Simulation summary

crystal	case	method	remark	log10 of the probability of reaction per impinging gas molecule at 300 °C, provided the layer does not block it
dissociation of adsorbed N2H4 into 2 adsorbed NH2 on Ir(111) at a F precoverage of 7.8 nm⁻²	1.03 nm² cell	harmonic transition-state theory on RPBE//rev-vdW-DF2	any barrier to entering the layer is left out	0.0